Calculated properties

Task: estimate the r2SCAN+rVV10 result for Cu2Al2Te3Se (space group C2) (at 300 K).
Answer: lattice thermal conductivity within one 100 nm grain (a) 3.5 W/(m K), lattice thermal conductivity within one 100 nm grain (b) 3.6 W/(m K) and lattice thermal conductivity within one 100 nm grain (c) 3.7 W/(m K)

Task: estimate the DFT-r2SCAN result for rhombohedral NaNbO6Sr3 (space group No. 167) (at 600 kelvin).
Answer: lattice thermal conductivity within one 100 nm grain (a) 1.8 W/(m K), lattice thermal conductivity within one 100 nm grain (b) 1.8 W/(m K) and lattice thermal conductivity within one 100 nm grain (c) 1.9 W/(m K)